crystal; space group; theory; result
Nb-Mo-Cr compound Nb2MoCr; No. 123; r²SCAN; calculated Eg 0.00 eV
barium arsenide BaAs; No. 189; r²SCAN+rVV10; "conduction-band density-of-states effective mass 0.45 m₀; electron effective density of states (Nc) at 300 K 7.6e+18 cm^-3; ΔE to next CB 0.43 eV; hole effective mass mh* 1.3 m₀; mdh* 1.9 m₀; effective density of states for holes at T = 300 K 6.7e+19 cm^-3"